PBEsol on HSE06 geometries gives Al at the Si position complexed with a missing O atom in sinoite (Si2N2O) (charge 0, spin 1/2, about C1 symmetry, nucleus: N with 3 Si at 1.71 to 1.74 Å, 1.71 Å from the atom with the most spin, the highest in isotropic coupling's size of 3 such) (remark: this charge is never the stable one) an a_iso(¹⁴N) of 21.8 MHz, a ¹⁴N anisotropic hyperfine constant b (A∥ = a + 2b) of 3.30 MHz, a ¹⁴N nuclear quadrupole coupling constant of -2.11 MHz and a ∫(ρ↑ − ρ↓) dV over the atom's Voronoi cell of 0.068 electrons. r2SCAN meta-GGA predicts that Mg on Zn's site in wurtzite ZnO in P63mc (charge 0, atom: O with 1 Mg at 1.95 Å and 3 Zn at 1.97 to 1.98 Å, 2.0 Å from the defect) has a QTAIM atomic charge of O in the ground state of -1.36 e and a change in O Bader charge relative to the perfect crystal of -0.09 e. ωB97M-V//ωB97X-D3(BJ) gives gaseous ReO(NMe2) (name: (dimethylamido)oxorhenium) (remark: not checked against measurements) a VIE of 7.54 eV, an adiabatic ionisation energy of 7.47 eV, an EA_vert of 0.98 eV, an adiabatic electron affinity of 1.24 eV and a negative-ion vertical detachment energy of 1.43 eV. r2SCAN with semicore states gives an O atom (bonded to 1 In and 3 Zn at 1.97 to 2.12 Å) in amorphous multicomponent oxide with In, Ga and Zn cations in a mole ratio of 1:1:4 (undefected host, quenched structure no. 3) (remark: such values missed their lab check; a learned potential made the glass) a C_Q (e²qQ/h) of ¹⁷O of 2.15 MHz. r2SCAN on HSE06 geometries predicts that the Co interstitial in monoclinic HfO2 in P2_1/c, no. 14 (charge +2, spin 1/2, about Ci symmetry, nucleus: Hf with 7 O at 2.05 to 2.23 Å and 1 Co at 2.53 Å, 2.53 Å from the atom with the most spin, mean of 2 alike) has a ∫(ρ↑ − ρ↓) dV over the atom's Voronoi cell of -0.004 electrons. transition-state theory on PBE0-D3(BJ) predicts that the gas-phase reaction Si(nPr)(NMe2)3 → SiH(NMe2)3 + propene (remark: not checked against measurements) has a base-10 logarithm of the high-pressure limiting rate constant (in s⁻¹) at 200 °C of -24.4, a base-10 logarithm of the high-pressure limiting rate constant (in s⁻¹) at 300 °C of -17.9 and a base-10 logarithm of the high-pressure limiting rate constant (in s⁻¹) at 400 °C of -13.3. PBE0-D3(BJ)/SMD//B3LYP-D4 with no outer waters gives the aqueous conversion of [ZnCl2(H2O)2] (tetrahedral, singlet) to [ZnCl2(H2O)4] (octahedral, singlet) (balanced by liquid water) (remark: not checked against measurements) a standard Gibbs free energy change at 25 °C of 29.5 kJ mol⁻¹. HSE06 hybrid DFT predicts that substitutional Cr in diamond-cubic Ge in Fd-3m, no. 227 (total spin moment of 2 μB in the 0 charge state and 3 μB in the -1 charge state) (remark: may be a broken-symmetry spin state; such values missed their lab check) has a free-to-bound emission linewidth at 0 K (hole capture in charge state -1) of 0.08 eV. ωB97M-V//r2SCAN+rVV10 gives the etch step (*Si)2(*SiH)SiH + HF(g) + H2O(g) → (*Si)2(*SiH)SiF + H2(g) + H2O(g) (HF replacing H, with H2O as the proton's relay) on Si(100)-(2×1), with one H on each dimer atom (1.18 nm² cell) (remark: not checked against measurements) a ΔEco-ads of the two molecules prior to reaction (negative means binding) of -0.72 eV, a ΔE_rxn (separated reactants → separated products) of -0.94 eV, a ΔE_rxn (separated reactants → adsorbed products, before desorption) of -1.37 eV and a total desorption energy of both volatile products of 0.43 eV. r2SCAN+rVV10 gives a shorted capacitor of tetragonal (P4mm) BaTiO3 (001) between Pt(001) electrodes (17 cation planes thick, ending in BaO, at -1% biaxial strain, fcc Pt strained to fit the film, abrupt single-domain model, planes counted from the interface that the polarization points away from) (remark: not checked against measurements) an out-of-plane polar shift between the cation and anion sublattices at cation layer 13 of 0.18 Å, an out-of-plane polar shift between the cation and anion sublattices at cation layer 14 of 0.18 Å, an out-of-plane polar shift between the cation and anion sublattices at cation layer 15 of 0.19 Å, an out-of-plane polar shift between the cation and anion sublattices at cation layer 16 of 0.17 Å and an out-of-plane polar shift between the cation and anion sublattices at cation layer 17 of 0.23 Å. r2SCAN on r2SCAN+rVV10 geometries gives a C atom (in C3H7Cl2Si; bonded to 3 H and C) of reacted Si(nPr)Cl3 (split into C3H7Cl2Si (on Ti) and Cl (on Ti)) on clean TiN(100) (at a coverage of 0.86/nm²) (remark: other products may be lower) a Q_Bader of C (ground state) of 0.00 e, a C Bader charge (core-hole state, incl. hole charge) of -1.10 e and an extra electrons in the adsorbate's Bader volumes with the core hole relative to the ground state (overestimate of charge transfer) of 0.43. r2SCAN+rVV10 gives EtI adsorbed on diamond(100)-(2×1), with one H on each dimer atom (molecularly adsorbed at 0.99 per nm²) a distortion energy of the surface on adsorption of 0.00 eV, an E_def(adsorbate) of 0.00 eV, an interaction term of the adsorption energy, with adsorbate and surface in their deformed geometries of -0.37 eV and a nonlocal dispersion component of E_ads of -0.27 eV. rev-vdW-DF2 gives the surface reaction TiHF3(ads) + H(ads) → TiF3(ads) + H2(ads) on γ-TiAl(110), Al-terminated (remark: this method missed its lab check; the saddle is only one stage's, and another may be higher; DFT didn't follow the whole path) a reaction barrier referenced to the separately adsorbed reactants of 1.37 eV. HSE06 hybrid DFT predicts that P21/c HfO2 with 6.25% of the cations replaced by Gd and 6.25% by Ta (relaxed lattice parameters and positions (zero stress), one Hf28Gd2Ta2O64 SQS, no configurational averaging) (remark: not checked against measurements) has a min(apc, bpc, cpc) of 5.143 Å, an intermediate pseudo-cubic cell parameter of 5.188 Å and a longest pseudocubic lattice parameter of 5.318 Å. PBE0-D3(BJ)//ωB97X-D3(BJ) predicts that the gas-phase dissociation ZnMe(iBu) → Zn(iBu) + CH3 (remark: not checked against measurements) has a bond dissociation energy D_0 of 2.99 eV. ωB97M-V/SMD//B3LYP-D4 gives the aqueous cleavage of the Sn-O bond of Sn(CH3)(OH)2-OSn(OH)2CH3 (a cluster model of a tin-oxo resist) by water (helped by NH3) (microsolvated by 3 additional H2O, c(etchant) = 1 mol/L, bond hydrolysis) (remark: this method missed its lab check; includes the metal's uptake of water; the metal may hold too few waters; forms with a further bridge, which can be much lower, were left out) a relative Gibbs energy of the pre-reactive complex (25 °C, separated reactants as zero) of -17.2 kJ mol⁻¹ and a G_rel of the product complex (25 °C, reference: infinitely separated reactants) of -10.1 kJ mol⁻¹. r2SCAN on r2SCAN+rVV10 geometries gives a C atom (bonded to 2 H, N and C) of intact adsorbed BuNH2 on (110) surface of molybdenum with a 2×1 superstructure of oxygen in threefold hollows at half-monolayer coverage (at a coverage of 0.89/nm²) a Q_Bader of C (ground state) of 0.31 e, a C Bader charge (core-hole state, incl. hole charge) of -0.79 e and an extra electrons in the adsorbate's Bader volumes with the core hole relative to the ground state (overestimate of charge transfer) of 0.32. rev-vdW-DF2 gives the reaction Ta((CH3)3CN)(N(CH3)2)2N* → Ta((CH3)3CN)(N(CH3)2)N* + N(CH3)2* on N-terminated ε-TaN(10-11) (remark: this method missed its lab check) an activation energy from the adsorbed reactant of 0.30 eV. r2SCAN meta-GGA gives Zn on Ga's site in beta-Ga2O3 in C2/m (charge -1, on the Ga site with 6 O at 1.94 to 2.07 Å) a mean QTAIM charge q(Ga) of 4 atoms 3.3 Å from the centre of the defect of 1.90 e. scalar-relativistic LDA gives the isolated neutral N–Cs diatomic system (lowest-energy electronic solution found, vs. two non-interacting atoms) (remark: not checked against measurements) an interatomic potential energy U(r) at r = 0.2 Å of 7089.3 eV, an interatomic potential energy U(r) at r = 0.25 Å of 4372.0 eV, an interatomic potential energy U(r) at r = 0.3 Å of 2881.3 eV, an interatomic potential energy U(r) at r = 0.35 Å of 2005.6 eV, an interatomic potential energy U(r) at r = 0.4 Å of 1444.3 eV and an interatomic potential energy U(r) at r = 0.45 Å of 1055.6 eV. DD-r2SCAN gives Cl at the O position complexed with the H interstitial in cuprite (Cu2O) (global-minimum configuration found for each charge state) (remark: the supercell may bias an open shell's anisotropy; not checked against measurements) a lowest diagonal component of the elastic dipole tensor in its principal axes, for charge state -1 and a Fermi level at the valence band edge (positive if it swells the crystal) of -5.6 eV, a middle principal elastic dipole moment at charge -1, Fermi level at VBM (sign convention: positive expands the crystal) of -2.2 eV and a highest principal component of the elastic dipole tensor, P_max (charge state -1, Fermi level at the valence band maximum, positive for expansion of the host) of 2.5 eV. PBE0-D3(BJ)//ωB97X-D3(BJ) gives the gas-phase dissociative electron attachment e⁻ + AlH(NMe2)2 → Al(NMe2)2⁻ + H (remark: not checked against measurements) a thermodynamic threshold (T = 0 K) of 2.41 eV. r2SCAN+rVV10 gives a free-standing Hf0.5Zr0.5O2 slab (parent phase: polar orthorhombic Pca21, orientation: (101), cation layers: 8) (1 × (F⁻ adsorbate on the positive side, substitutional F at an O site on the negative side) per 37 Å² cell, Hf and Zr occupying alternate planes, polar along c) (remark: not checked against measurements) a surface excess stress parallel to the cell edge of length 5.04 Å (positive values indicate tension) of 0.37 N/m, a surface stress σs perpendicular to the 5.04 Å cell vector (negative if compressive) of 5.20 N/m and a magnitude of the shear component of the surface stress along the 5.04 Å axis of 0.39 N/m. r2SCAN+rVV10 predicts that the etch step (*O)2TiF2 + HF(g) + H2O(g) → (*O)TiF3 + *OH + H2O(g) (HF breaking the Ti-O back bond, with H2O as the proton's relay; once the site has reacted with 1 HF; Ti in place of the reacting Si atom; the site also has a dative bond to *OH) on (101) surface of α-cristobalite SiO2 with a single-silanol density of 4.9 nm⁻² (lateral cell size: 1.63 nm²) (remark: not checked against measurements) has a pre-reaction coadsorption energy of the two molecules (negative values indicate binding) of -1.48 eV, a ΔE (separated reactants → separated products) of -0.49 eV, a ΔE (separated reactants → adsorbed products) of -0.98 eV and a desorption energy E_des of the volatile product of 0.49 eV.